Calculated properties

B3LYP run on Na2Ti2As2O (space group I4/mmm) finished: spin magnetic moment of Ti = 0.57 μB